DFT results

Rb3Tl3PuBr8 (R-3m); r2SCAN+rVV10 shifted to the HSE06 gap; calculated absorption threshold measured from the band-gap energy: 0.12 eV; direct optical absorption onset E_onset at 10 μm⁻¹: 5.32 eV; direct-transition absorption coefficient α(589 nm): 2.4 per μm; maximum theoretical PV efficiency for a 0.5-micrometer-thick absorber (direct absorption only): 27.7 %
monoclinic Ba2CoSbO6 (C2/m, monoclinic); r2SCAN+U shifted to the HSE06 gap; calculated absorption threshold measured from the band-gap energy: 0.12 eV; direct optical absorption onset E_onset at 10 μm⁻¹: 3.29 eV; direct-transition absorption coefficient α(589 nm): 0.00 per μm; maximum theoretical PV efficiency for a 0.5-micrometer-thick absorber (direct absorption only): 7.5 %
Rb4Np3PuSe8 (R-3m); r2SCAN+rVV10 shifted to the HSE06 gap; calculated absorption threshold measured from the band-gap energy: 0.22 eV; direct optical absorption onset E_onset at 10 μm⁻¹: 1.93 eV; direct-transition absorption coefficient α(589 nm): 9.2 per μm; maximum theoretical PV efficiency for a 0.5-micrometer-thick absorber (direct absorption only): 26.8 %
monoclinic Rb2CePuSe4 (P2/m, monoclinic); r2SCAN+rVV10 shifted to the HSE06 gap; calculated absorption threshold measured from the band-gap energy: 0.02 eV; direct optical absorption onset E_onset at 10 μm⁻¹: 3.13 eV; direct-transition absorption coefficient α(589 nm): 0.00 per μm; maximum theoretical PV efficiency for a 0.5-micrometer-thick absorber (direct absorption only): 11.3 %
Ba2TiO3F (P4/nmm); r2SCAN+U shifted to the HSE06 gap; calculated absorption threshold measured from the band-gap energy: 0.46 eV; direct optical absorption onset E_onset at 10 μm⁻¹: 5.37 eV; direct-transition absorption coefficient α(589 nm): 0.67 per μm; maximum theoretical PV efficiency for a 0.5-micrometer-thick absorber (direct absorption only): 15.9 %
triclinic NaV4O10 (P-1, triclinic); r2SCAN+U shifted to the HSE06 gap; calculated absorption threshold measured from the band-gap energy: 0.06 eV; direct optical absorption onset E_onset at 10 μm⁻¹: 1.90 eV; direct-transition absorption coefficient α(589 nm): 3.2 per μm; maximum theoretical PV efficiency for a 0.5-micrometer-thick absorber (direct absorption only): 17.0 %
CaFeCl6 (C2/c); r2SCAN+U+rVV10 shifted to the HSE06 gap; calculated absorption threshold measured from the band-gap energy: 0.07 eV; direct optical absorption onset E_onset at 10 μm⁻¹: 1.95 eV; direct-transition absorption coefficient α(589 nm): 20 per μm; maximum theoretical PV efficiency for a 0.5-micrometer-thick absorber (direct absorption only): 27.2 %
hexagonal LaCeH2S2 (P-6m2, hexagonal); r2SCAN shifted to the HSE06 gap; calculated absorption threshold measured from the band-gap energy: 0.24 eV; direct optical absorption onset E_onset at 10 μm⁻¹: 5.02 eV; direct-transition absorption coefficient α(589 nm): 0.00 per μm; maximum theoretical PV efficiency for a 0.5-micrometer-thick absorber (direct absorption only): 9.7 %
Lu5Ru2O12 (C2/m); r2SCAN shifted to the HSE06 gap; calculated absorption threshold measured from the band-gap energy: 0.07 eV; direct optical absorption onset E_onset at 10 μm⁻¹: 1.71 eV; direct-transition absorption coefficient α(589 nm): 5.0 per μm; maximum theoretical PV efficiency for a 0.5-micrometer-thick absorber (direct absorption only): 29.2 %
Tl2Ce2PaS6 (C2/m); r2SCAN+rVV10 shifted to the HSE06 gap; calculated absorption threshold measured from the band-gap energy: 0.06 eV; direct optical absorption onset E_onset at 10 μm⁻¹: 2.67 eV; direct-transition absorption coefficient α(589 nm): 0.27 per μm; maximum theoretical PV efficiency for a 0.5-micrometer-thick absorber (direct absorption only): 19.0 %
Ra2BiF8 (Imm2); r2SCAN shifted to the HSE06 gap; calculated absorption threshold measured from the band-gap energy: 0.12 eV; direct optical absorption onset E_onset at 10 μm⁻¹: 1.58 eV; direct-transition absorption coefficient α(589 nm): 0.00 per μm; maximum theoretical PV efficiency for a 0.5-micrometer-thick absorber (direct absorption only): 10.3 %
Cs5N2I4 (P2/m); r2SCAN+rVV10 shifted to the HSE06 gap; calculated absorption threshold measured from the band-gap energy: 0.54 eV; direct-transition absorption coefficient α(589 nm): 0.00 per μm; maximum theoretical PV efficiency for a 0.5-micrometer-thick absorber (direct absorption only): 9.4 %
trigonal InGeIrO6 (P-31c, trigonal); r2SCAN shifted to the HSE06 gap; calculated absorption threshold measured from the band-gap energy: 0.12 eV; direct optical absorption onset E_onset at 10 μm⁻¹: 1.08 eV; maximum theoretical PV efficiency for a 0.5-micrometer-thick absorber (direct absorption only): 27.3 %
monoclinic lithium iridate (Li2IrO3) (C2/c, monoclinic); r2SCAN shifted to the HSE06 gap; calculated absorption threshold measured from the band-gap energy: 0.02 eV; direct optical absorption onset E_onset at 10 μm⁻¹: 1.74 eV; direct-transition absorption coefficient α(589 nm): 8.5 per μm; maximum theoretical PV efficiency for a 0.5-micrometer-thick absorber (direct absorption only): 27.3 %
SrTiOsO6 (C2); r2SCAN shifted to the HSE06 gap; calculated absorption threshold measured from the band-gap energy: 0.02 eV; direct-transition absorption coefficient α(589 nm): 1.9 per μm
monoclinic CoP2O7 (P21, monoclinic); r2SCAN+U shifted to the HSE06 gap; calculated absorption threshold measured from the band-gap energy: 0.03 eV; direct optical absorption onset E_onset at 10 μm⁻¹: 2.61 eV; direct-transition absorption coefficient α(589 nm): 0.00 per μm; maximum theoretical PV efficiency for a 0.5-micrometer-thick absorber (direct absorption only): 13.0 %
trigonal MgRhAsO6 (P-31c, trigonal); r2SCAN shifted to the HSE06 gap; calculated absorption threshold measured from the band-gap energy: 0.34 eV; direct optical absorption onset E_onset at 10 μm⁻¹: 1.12 eV; direct-transition absorption coefficient α(589 nm): 22 per μm; maximum theoretical PV efficiency for a 0.5-micrometer-thick absorber (direct absorption only): 18.5 %
monoclinic trivanadium heptaoxide (V3O7) (P21, monoclinic); r2SCAN+U shifted to the HSE06 gap; calculated absorption threshold measured from the band-gap energy: 0.13 eV; direct-transition absorption coefficient α(589 nm): 8.3 per μm
RhAs2O6 (C2/m); r2SCAN shifted to the HSE06 gap; calculated absorption threshold measured from the band-gap energy: 0.38 eV; maximum theoretical PV efficiency for a 0.5-micrometer-thick absorber (direct absorption only): 6.0 %
triclinic Ag2RhV2Se6 (P-1, triclinic); r2SCAN shifted to the HSE06 gap; calculated absorption threshold measured from the band-gap energy: 0.72 eV; direct optical absorption onset E_onset at 10 μm⁻¹: 2.07 eV; direct-transition absorption coefficient α(589 nm): 11 per μm; maximum theoretical PV efficiency for a 0.5-micrometer-thick absorber (direct absorption only): 12.2 %
triclinic C12H11Br2NO2 (P-1, triclinic); r2SCAN+rVV10 shifted to the HSE06 gap; calculated absorption threshold measured from the band-gap energy: 0.13 eV
monoclinic Cs2Sc2UTe6 (C2/m, monoclinic); r2SCAN+rVV10 shifted to the HSE06 gap; calculated absorption threshold measured from the band-gap energy: 0.13 eV; direct optical absorption onset E_onset at 10 μm⁻¹: 2.64 eV; direct-transition absorption coefficient α(589 nm): 0.89 per μm; maximum theoretical PV efficiency for a 0.5-micrometer-thick absorber (direct absorption only): 19.4 %
monoclinic Hg2ReBr8 (C2/m, monoclinic); r2SCAN+rVV10 shifted to the HSE06 gap; calculated absorption threshold measured from the band-gap energy: 0.05 eV
monoclinic Sr4PaN4 (C2/m, monoclinic); r2SCAN+rVV10 shifted to the HSE06 gap; calculated absorption threshold measured from the band-gap energy: 0.05 eV; direct optical absorption onset E_onset at 10 μm⁻¹: 1.47 eV; direct-transition absorption coefficient α(589 nm): 7.9 per μm; maximum theoretical PV efficiency for a 0.5-micrometer-thick absorber (direct absorption only): 30.2 %
monoclinic Li3HfV2Se6 (C2/m, monoclinic); r2SCAN shifted to the HSE06 gap; calculated absorption threshold measured from the band-gap energy: 0.03 eV; direct optical absorption onset E_onset at 10 μm⁻¹: 1.38 eV; direct-transition absorption coefficient α(589 nm): 0.64 per μm; maximum theoretical PV efficiency for a 0.5-micrometer-thick absorber (direct absorption only): 27.5 %
monoclinic CaSe2 (C2/c, monoclinic); r2SCAN+rVV10 shifted to the HSE06 gap; calculated absorption threshold measured from the band-gap energy: 0.34 eV; direct-transition absorption coefficient α(589 nm): 42 per μm
monoclinic Rb3Np2PuS6 (C2/m, monoclinic); r2SCAN+rVV10 shifted to the HSE06 gap; calculated absorption threshold measured from the band-gap energy: 0.23 eV; direct optical absorption onset E_onset at 10 μm⁻¹: 1.70 eV; direct-transition absorption coefficient α(589 nm): 12 per μm; maximum theoretical PV efficiency for a 0.5-micrometer-thick absorber (direct absorption only): 24.7 %
rhombohedral CsTeF6 (R-3m, rhombohedral); r2SCAN shifted to the HSE06 gap; calculated absorption threshold measured from the band-gap energy: 0.20 eV; direct optical absorption onset E_onset at 10 μm⁻¹: 1.81 eV; direct-transition absorption coefficient α(589 nm): 0.00 per μm; maximum theoretical PV efficiency for a 0.5-micrometer-thick absorber (direct absorption only): 3.0 %
Cs8Au3I4 (C2/m); r2SCAN+rVV10 shifted to the HSE06 gap; calculated absorption threshold measured from the band-gap energy: 0.13 eV; maximum theoretical PV efficiency for a 0.5-micrometer-thick absorber (direct absorption only): 9.9 %
trigonal RuVCl6 (P31m, trigonal); r2SCAN+U+rVV10 shifted to the HSE06 gap; calculated absorption threshold measured from the band-gap energy: 0.13 eV; direct-transition absorption coefficient α(589 nm): 8.8 per μm
CeAcPa2O8 (I-4m2); r2SCAN shifted to the HSE06 gap; calculated absorption threshold measured from the band-gap energy: 0.02 eV; direct optical absorption onset E_onset at 10 μm⁻¹: 1.80 eV; direct-transition absorption coefficient α(589 nm): 19 per μm; maximum theoretical PV efficiency for a 0.5-micrometer-thick absorber (direct absorption only): 24.5 %
monoclinic Pb2PuCl8 (C2/m, monoclinic); r2SCAN+rVV10 shifted to the HSE06 gap; calculated absorption threshold measured from the band-gap energy: 0.04 eV; direct optical absorption onset E_onset at 10 μm⁻¹: 3.53 eV; direct-transition absorption coefficient α(589 nm): 0.00 per μm; maximum theoretical PV efficiency for a 0.5-micrometer-thick absorber (direct absorption only): 13.2 %